{"compound": "2L BN (parallel, Ab/Bc)", "system": "layers pressed together at 4 GPa, registry given from bottom to top, anions as capital letters", "method": "rev-vdW-DF2", "remark": "not checked against measurements", "VBM relative to the vacuum level above [eV]": -5.840, "conduction band edge with respect to the vacuum level above the slab [eV]": -1.485}
{"compound": "6-layer WSe2 with AbA BcB AbA BcB AbA BcB stacking", "system": "sites labeled bottom to top, uppercase for anions and lowercase for cations", "method": "rev-vdW-DF2", "remark": "not checked against measurements", "VBM relative to the vacuum level above [eV]": -5.101, "conduction band edge with respect to the vacuum level above the slab [eV]": -4.063}
{"compound": "a 4-layer stack of MoS2 in AbA CaC BcB CbC stacking", "system": "sites lettered from the bottom, anions in capitals", "method": "rev-vdW-DF2", "remark": "not checked against measurements", "VBM relative to the vacuum level above [eV]": -5.501, "conduction band edge with respect to the vacuum level above the slab [eV]": -4.540}
{"compound": "5-layer stack of WS2 in AbA CaC AcA BaB AbA stacking", "system": "sites labeled bottom to top, uppercase for anions and lowercase for cations", "method": "optB86b-vdW", "remark": "not checked against measurements", "VBM relative to the vacuum level above [eV]": -5.286, "conduction band edge with respect to the vacuum level above the slab [eV]": -4.197}